- monoclinic HfO2 (P21/c), In on Hf's site next to Sn on Hf's site, charge 0, spin 1/2, about C1 symmetry, nucleus: Sn with 7 O at 2.03 to 2.44 Å, part of the defect, 5.22 Å from the atom with the most spin: r²SCAN on HSE06 geometries (remark: a lower, rearranged state exists) atomic spin population (Voronoi partitioning) 0.000 electrons
- α-cristobalite SiO2(101) surface with 4.9 single silanol groups/nm², reaction O-Sn(NMe2)2(OH)* + H2O → O-Sn(NMe2)(OH)2* + HNMe2 (co-reactant's ligand exchange; following O-H* + Sn(NMe2)4 → O-Sn(NMe2)3* + HNMe2 and then O-Sn(NMe2)3* + H2O → O-Sn(NMe2)2(OH)* + HNMe2; the grafted Sn is bonded to one O of the surface), simulation cell of area 1.63 nm²: transition-state theory on RPBE//r²SCAN+rVV10 (remark: r2SCAN+rVV10 missed its lab check on barriers) log10(r/s⁻¹) per free site from the gas at 1 Torr and 100 °C -2.7, log10(r/s⁻¹) per free site from the gas at 1 Torr and 200 °C -2.1, log10(r/s⁻¹) per free site from the gas at 1 Torr and 300 °C -1.7, log10(r/s⁻¹) per free site from the gas at 1 Torr and 400 °C -1.4, log10(k/s⁻¹) from the adsorbed state at 100 °C 4.1, log10(k/s⁻¹) from the adsorbed state at 200 °C 5.7
- amorphous In-Zn oxide (In:Zn = 1:1), O atom (bonded to 3 In and 1 Zn; 2.71 Å from the defect) at an O vacancy holding two H (charge +2; as one H on metal and a hydroxyl; the missing O was bonded to 3 In; nearest metals In at 1.9 Å, In at 2.3 Å, In at 2.7 Å, Zn at 3.3 Å and Zn at 3.4 Å): LAK on r²SCAN geometries (remark: such values missed their lab check; a learned potential made the glass; includes a lasting rearrangement of the glass) nuclear quadrupole coupling constant C_Q of ¹⁷O -2.00 MHz
- initially bare Ru(0001), then modified (added O: 7.9 per nm²), recoil ejection of Ru from the surface, kick along the outward normal to the Ru atom, which has 9 Ru-Ru and 2 Ru-O bonds to the surface and lies 1.16 Å below the highest atom, 0.76 nm² cell at 0 K, one trajectory after a recoil of 11.2 eV: r²SCAN molecular dynamics Ru rise (t = 13.16 fs) 0.58 Å, Ru rise (t = 24.64 fs) 1.03 Å, Ru rise (t = 39.64 fs) 1.56 Å, Ru rise (t = 53.09 fs) 2.01 Å, Ru rise (t = 70.82 fs) 2.53 Å, Ru rise (t = 91.82 fs) 3.04 Å
- CH3OH* → CH3* + OH* on CH2CHCH2-precovered Rh(211) (2.8 CH2CHCH2/nm²), A = 1.07 nm²: r²SCAN+rVV10//rev-vdW-DF2 (remark: the same calculation in rev-vdW-DF2 missed its lab check on clean surfaces' barriers; the slab's lower magnetic state isn't used) intrinsic activation energy of the surface step, from the adsorbed reactant 1.85 eV, reverse activation barrier from the separately adsorbed products 2.35 eV, transition-state energy referenced to the vapor-phase reactant 1.06 eV, TS energy shift, covered minus clean surface, gas-referenced 0.60 eV
- β-Si3N4(0001) with 6.0 NH2 and 6.0 NH per nm², reaction N-H* + SiHMe(OEt)2 → N-SiHMe(OEt)* + EtOH (first ligand exchange), 1.50 nm² cell: HSE06-D3(BJ)//r²SCAN+rVV10 calculated thin-slab band gap including surface states before the reaction 4.14 eV, vacuum-aligned highest occupied eigenvalue of the initial slab -4.87 eV, energy of the slab's lowest unoccupied state relative to the vacuum level before reaction -0.73 eV, calculated band gap of the thin slab at the transition state (surface states included) 4.41 eV, calculated post-reaction bandgap of the thin slab with surface states included and any volatile product desorbed 4.20 eV, E_HOMO (slab, vs. vacuum, after reaction, any gas product removed) -4.85 eV